{"compound": "Bi6LaY5(0 1 0) surface", "space_group": "C2/m, monoclinic", "system": "20.0 Å thick layer", "method": "HISS", "remark": "doubtful: it includes the strain energy of another functional's geometry", "surface energy [J/m²]": 1.09}
{"compound": "Al2W5", "space_group": "R-3m, rhombohedral", "method": "EAM (force field)", "volume [Å³ per atom]": 16.5}
{"compound": "O6SrTa2", "space_group": "P4/mmm, tetragonal", "system": "neutral native Sr interstitial, 36-site supercell", "method": "r2SCAN meta-GGA", "largest shift of a host atom [Å]": 0.112}
{"compound": "α-O2Pb(0 1 0) surface", "space_group": "Pbcn, orthorhombic", "system": "11.9 Å thick layer", "method": "HSE06 hybrid DFT", "remark": "doubtful: it includes the strain energy of another functional's geometry", "surface energy [J/m²]": 0.94}
{"compound": "Au3Ag2", "space_group": "P4/m", "system": "(110) surface, 18.0 Å film", "method": "HSE06 hybrid DFT", "remark": "doubtful: it includes the strain energy of another functional's geometry", "surface energy [J/m²]": 1.02}
{"compound": "CdSTe2Zn2(11-20) surface", "space_group": "P3m1, trigonal", "system": "4.2 Å thick layer", "method": "r2SCAN+SOC", "calculated band gap [eV]": 2.63}
{"compound": "CuIrRu", "system": "(101) film, ~10 Å thick, outermost Cu replaced by Ni", "method": "HSE06 hybrid DFT", "calculated band gap [eV]": 0.00}
{"compound": "C40 NbSi2", "space_group": "P6422", "system": "(11-20) surface, 6.4 Å film", "method": "r2SCAN+SOC", "remark": "doubtful", "density of states within about 0.2 eV of the Fermi level [states/eV per atom]": 0.420}
{"compound": "ordered Ga0.5Al2.5N2P", "space_group": "P3m1, trigonal", "system": "neutral Al-on-P antisite defect (next to 4 Al), 36-site supercell", "method": "M05", "remark": "doubtful", "calculated widest gap near the Fermi level [eV]": 0.679, "calculated gap between filled and empty levels [eV]": 0.679}
{"compound": "CrCuNi14", "space_group": "P4/mmm, tetragonal", "system": "neutral Cr-on-Ni antisite defect (site 1 of 5), 32-site supercell", "method": "r2SCAN meta-GGA", "density of states within about 0.4 eV of the Fermi level [states/eV per atom]": 1.175, "spin polarisation near the Fermi level [%]": -28.87, "net spin moment of the cell [μB]": 22.7, "largest spin moment on one atom [μB]": 2.549}
{"compound": "Cl4Sr", "space_group": "P-1, triclinic", "method": "r2SCAN meta-GGA", "remark": "doubtful", "lattice constant b [Å]": 7.848}
{"compound": "In4AlAs4Sb", "space_group": "I-4m2", "system": "neutral As interstitial, 30-atom cell, from the pure elements", "method": "AM05", "remark": "doubtful: it includes the strain energy of another functional's geometry", "formation energy [eV]": 2.14}
{"compound": "Pt3Se5Te3Zr", "space_group": "P3m1, trigonal", "method": "BEEF-vdW", "density of states within about 0.4 eV of the Fermi level [states/eV per atom]": 0.353}
{"compound": "Pt3Rh2", "space_group": "I4/mmm, tetragonal", "method": "PET-MAD-S 1.6 (machine-learned potential)", "remark": "without LO-TO splitting", "highest zone-center phonon frequency [cm⁻¹]": 212}
{"compound": "CsNbTe4Tl2(0 0 1) surface", "space_group": "I-42m, tetragonal", "system": "4.5 Å thick layer", "method": "r2SCAN+D3(BJ)", "ionization potential [eV]": 5.54}
{"compound": "Bi2Br7Rb(0 1 0) surface", "space_group": "P-1, triclinic", "system": "9.1 Å thick layer", "method": "HSE06 hybrid DFT", "electron affinity [eV]": 3.74}
{"compound": "O4Sc4Se4Ti(1 0 0) surface", "space_group": "C2/m, monoclinic", "system": "19.7 Å thick layer", "method": "HSE12s", "ionization potential [eV]": 4.03}
{"compound": "HfN5Sc4(0 1 0) surface", "space_group": "Immm, orthorhombic", "system": "6.7 Å thick layer", "method": "GAM", "calculated band gap [eV]": 0.00}
{"compound": "Al3PAsSb", "space_group": "P1", "method": "r2SCAN meta-GGA", "lattice constant a [Å]": 4.083, "lattice constant b [Å]": 7.089, "lattice constant c [Å]": 10.81}
{"compound": "Ca4Mg4Si3Ge", "space_group": "I4mm", "method": "DFT-LDA", "remark": "doubtful: it includes the strain energy of another functional's geometry", "formation energy [eV per atom]": -0.52}
{"compound": "cotunnite HfO2", "space_group": "Pnma", "system": "(010) surface, 8.2 Å film", "method": "HSE06 hybrid DFT", "electron affinity [eV]": 2.74, "experiment": "HfO2 (phase not stated): electron affinity = 2.5 eV"}
{"compound": "Ba3Ga4Si2(1 1 0) surface", "space_group": "C2/m, monoclinic", "system": "4.0 Å thick layer", "method": "r2SCAN meta-GGA", "mean distance to the nearest neighbour [Å]": 2.660, "distance between the film's outermost nuclei [Å]": 3.014, "shortest distance between two atoms [Å]": 2.306}
{"compound": "ordered GaP0.125As0.875", "space_group": "Cmm2, orthorhombic", "system": "neutral Ga vacancy defect (site 3 of 4), 32-site supercell", "method": "DFT-LDA", "calculated widest gap near the Fermi level [eV]": 0.534, "calculated gap between filled and empty levels [eV]": 0.000}
{"compound": "In4NP3(11-20) surface", "space_group": "P3m1, trigonal", "system": "8.0 Å thick layer", "method": "HSE06 hybrid DFT", "ionization potential [eV]": 5.70}